First-principles data

Calculations on Ti8CN2 (C2/m, monoclinic) with r²SCAN yield an absorption cross section per particle volume (C_abs/V) for a small sphere immersed in water, 400 to 700 nm of 15 μm²/μm³ and an absorption cross section per particle volume (C_abs/V) for a small sphere immersed in water, 700 to 1350 nm of 5.4 μm²/μm³.
With r²SCAN, we obtain for Sr4InO5 (I4) an absorption cross section per particle volume (C_abs/V) for a small sphere immersed in water, 400 to 700 nm of 1.7 μm²/μm³ and an absorption cross section per particle volume (C_abs/V) for a small sphere immersed in water, 700 to 1350 nm of 9.6 μm²/μm³.
With r²SCAN, we obtain for MgIrAuZn (Pmmm, orthorhombic) an absorption cross section per particle volume (C_abs/V) for a small sphere immersed in water, 400 to 700 nm of 17 μm²/μm³ and an absorption cross section per particle volume (C_abs/V) for a small sphere immersed in water, 700 to 1350 nm of 5.9 μm²/μm³.
Calculations on La2PdPt4Si3 (P-4m2, tetragonal) with r²SCAN yield an absorption cross section per particle volume (C_abs/V) for a small sphere immersed in water, 400 to 700 nm of 20 μm²/μm³ and an absorption cross section per particle volume (C_abs/V) for a small sphere immersed in water, 700 to 1350 nm of 7.3 μm²/μm³.
Calculations on Ni3AuBi8 (R-3) with r²SCAN yield an absorption cross section per particle volume (C_abs/V) for a small sphere immersed in water, 400 to 700 nm of 11 μm²/μm³ and an absorption cross section per particle volume (C_abs/V) for a small sphere immersed in water, 700 to 1350 nm of 3.0 μm²/μm³.
With r²SCAN, we obtain for Nb2Cr (I4/mmm, tetragonal) an absorption cross section per particle volume (C_abs/V) for a small sphere immersed in water, 400 to 700 nm of 9.5 μm²/μm³ and an absorption cross section per particle volume (C_abs/V) for a small sphere immersed in water, 700 to 1350 nm of 3.9 μm²/μm³.
Calculations on Sr3Fe2PdO9 (P-3m1, trigonal) with r²SCAN+U yield an absorption cross section per particle volume (C_abs/V) for a small sphere immersed in water, 400 to 700 nm of 18 μm²/μm³ and an absorption cross section per particle volume (C_abs/V) for a small sphere immersed in water, 700 to 1350 nm of 13 μm²/μm³.
Calculations on YScMgRu (P4mm, tetragonal) with r²SCAN yield an absorption cross section per particle volume (C_abs/V) for a small sphere immersed in water, 400 to 700 nm of 19 μm²/μm³ and an absorption cross section per particle volume (C_abs/V) for a small sphere immersed in water, 700 to 1350 nm of 6.0 μm²/μm³.
Calculations on Dy2Ni2Al (Immm, orthorhombic) with r²SCAN yield an absorption cross section per particle volume (C_abs/V) for a small sphere immersed in water, 400 to 700 nm of 18 μm²/μm³ and an absorption cross section per particle volume (C_abs/V) for a small sphere immersed in water, 700 to 1350 nm of 5.3 μm²/μm³.
With r²SCAN, we obtain for TiNb2C2 (C2/c) an absorption cross section per particle volume (C_abs/V) for a small sphere immersed in water, 400 to 700 nm of 15 μm²/μm³ and an absorption cross section per particle volume (C_abs/V) for a small sphere immersed in water, 700 to 1350 nm of 5.0 μm²/μm³.
Calculations on ScZr2Ni2 (C2/m, monoclinic) with r²SCAN yield an absorption cross section per particle volume (C_abs/V) for a small sphere immersed in water, 400 to 700 nm of 15 μm²/μm³ and an absorption cross section per particle volume (C_abs/V) for a small sphere immersed in water, 700 to 1350 nm of 5.2 μm²/μm³.
Calculations on Y6Ge2BiTe3 (C2/m) with r²SCAN+rVV10 yield an absorption cross section per particle volume (C_abs/V) for a small sphere immersed in water, 400 to 700 nm of 13 μm²/μm³ and an absorption cross section per particle volume (C_abs/V) for a small sphere immersed in water, 700 to 1350 nm of 3.5 μm²/μm³.